Calculated properties

| Compound | Symmetry | Case | Functional | Result |
|---|---|---|---|---|
| orthorhombic GaNiY(010) surface | Pnma | 4.2 Å slab | GGA-PBEsol | density of states within about 0.2 eV of the Fermi energy 0.893 states/eV per atom |
| Ba5ZnIn2 | - | (010) film, about 7 Å thick (on the ordered crystal's own axes), with La for the outermost Ba | DFT-LDA | density of states within about 0.2 eV of the Fermi energy 1.442 states/eV per atom |
| rhombohedral Ba2PtSi(11-20) surface | R3m | 8.6 Å slab | r²SCAN+SOC | density of states within about 0.2 eV of the Fermi energy 1.035 states/eV per atom |
| tetragonal AgCu7(100) surface | I4/mmm | 7.3 Å slab | HSE06 hybrid DFT | density of states within about 0.2 eV of the Fermi energy 0.232 states/eV per atom |
| AlCo2Ge2 | - | (0001)-oriented film, roughly 9 angstroms thick, using the ordered phase's crystallographic axes | GGA-PBEsol | density of states within about 0.2 eV of the Fermi energy 0.433 states/eV per atom |
| ZrPtGe | Pnma | (001) surface, 11.5 Å film | r2SCAN meta-GGA | density of states within about 0.2 eV of the Fermi energy 0.462 states/eV per atom |
| tetragonal SnZr2 | P4/nmm | - | WC | density of states within about 0.2 eV of the Fermi energy 0.789 states/eV per atom |
| Pt4Ta3 | - | (110)-oriented film, roughly 7 Å in thickness, outermost Ta sites occupied by Ti | HSE06 hybrid DFT | density of states within about 0.2 eV of the Fermi energy 0.331 states/eV per atom |
| tetragonal KP2Rh2(101) surface | I4/mmm | 3.7 Å slab | GGA-PBEsol | density of states within about 0.2 eV of the Fermi energy 0.905 states/eV per atom |
| orthorhombic Ir2Mo(100) surface | Pnma | 7.1 Å slab | r2SCAN meta-GGA | density of states within about 0.2 eV of the Fermi energy 1.019 states/eV per atom |
| orthorhombic Co4Ni3(110) surface | Immm | 4.0 Å slab | GGA-PBEsol | density of states within about 0.2 eV of the Fermi energy 1.175 states/eV per atom; spin polarization near the Fermi level -71.93 %; max. atomic spin moment ms 1.819 Bohr magnetons |
| orthorhombic Al2O5V(001) surface | Cmcm | 14.3 Å slab | r2SCAN meta-GGA | density of states within about 0.2 eV of the Fermi energy 0.091 states/eV per atom; spin polarization near the Fermi level 100 %; max. atomic spin moment ms 0.907 Bohr magnetons |
| tetragonal AlCo2Ta2(100) surface | P4/mbm | 10.2 Å slab | OFR2 | density of states within about 0.2 eV of the Fermi energy 0.778 states/eV per atom |
| tetragonal CCo4Ga2Mn2(101) surface | I4/mmm | 16.8 Å slab | r2SCAN meta-GGA | density of states within about 0.2 eV of the Fermi energy 0.236 states/eV per atom; spin polarization near the Fermi level 53.95 %; max. atomic spin moment ms 3.469 Bohr magnetons |
| hexagonal Ni3W | P6_3/mmc | - | r2SCAN meta-GGA | density of states within about 0.2 eV of the Fermi energy 0.913 states/eV per atom |
| GeNiTi | - | (110)-oriented film, ca. 8 Å thick, in the ordered crystal's own setting, outermost Ge sites occupied by Sn | r2SCAN meta-GGA | density of states within about 0.2 eV of the Fermi energy 0.505 states/eV per atom |